Simulation summary

Task: estimate the rev-vdW-DF2 result for bilayer GaS (parallel, AbbA BccB → AbbA CaaC sliding) (under a vertical pressure of 4 GPa, sites lettered from the bottom, anions in capitals) (remark: not checked against measurements; this method probably binds layers somewhat too strongly).
Answer: sliding energy barrier 43.55 meV per unit cell and activation energy per unit area for layer sliding 3.879 meV Å⁻²

Q: What does r2SCAN+rVV10 give for the etch step H2O2(g) → H2O (near the surface, with no covalent bond to it) + O (on the site's neighbour Ge and a further Ge), with the surface's Ge-Ge parted (the first reaction of H2O2 near the Si-Ge back bond of (*Ge)(*GeH)(*Si)SiH) on Si0.5Ge0.5(100)-(2×1), with one H on each dimer atom (near the site: one Ge that starts bonded to Si at 2.40, Ge at 2.43, Ge at 2.45 and Ge at 2.45 Å, 1.22 nm² cell) (remark: this method missed its lab check on barriers; another bond may react more easily; one random arrangement of the alloy)?
A: The barrier height ΔE‡ above the adsorbed pre-reaction complex is 0.78 eV, the TS energy relative to isolated reactants is 0.45 eV and the overall Ea (max. rise from any state to a later state) is 0.78 eV.

Q: What does r²SCAN give for Sb migration by the interstitial mechanism in WN (space group Pm-3m) (remark: not checked against measurements)?
A: The 3D migration barrier is 4.56 eV, the solution energy at the highest saddle point, relative to bulk Sb is 10.38 eV, the true interstitial energy above the ground-state configuration on a host lattice site is 0.38 eV and the activation energy for migration as a true interstitial, with no stop on a host atom's site is 4.18 eV.

Task: estimate the PBE0-D3(BJ) on r2SCAN+rVV10 geometries result for one NO molecule in amorphous SiBCN with 8 at.% H (Si28B24N54C8H10 model) (remark: not checked against measurements; the glass is a bond-switching model; the search can miss sites where the gas takes an electron or reacts; for the intact gas, which may also react with the glass; may be too low, as a cell with no path isn't counted; in some cells counted from a lower form of the glass, or what the saddle joins is unconfirmed, or the barrier is only a lower bound for its path, or the top is approximate, as no saddle converged, or a structure isn't fully relaxed, or another electronic state may be lower).
Answer: energy barrier for diffusion along the easiest path through the glass (highest point minus lowest-energy site, median of 4 supercells) 1.12 eV